Calculated properties

compound	system	theory	remark	net growth per cycle of ruthenium at a deposition temperature of 100 °C [atoms/nm²]	net growth per cycle of ruthenium at a deposition temperature of 200 °C [atoms/nm²]	net growth per cycle of ruthenium at a deposition temperature of 300 °C [atoms/nm²]	net growth per cycle of ruthenium at a deposition temperature of 400 °C [atoms/nm²]
thermal ALD of Ru on Ru(10-15) using Ru(acac)3 and CH3OH	doses: 10 Pa for 2 s then 100 Pa for 10 s, with 5 s purges, acac: acetylacetonate	a mean-field microkinetic model on r²SCAN+rVV10//rev-vdW-DF2 (worse than guessing on published processes)	this model missed its lab check; every site acts as a step edge in the model; the precursor already loosens a ligand as it lands; the model has no sink for the precursor's carbon, so any that stays limits growth; no growth of Ru, with solid C favoured; that may be false, as this functional puts deposition too far uphill	0.00	0.00	0.00	0.00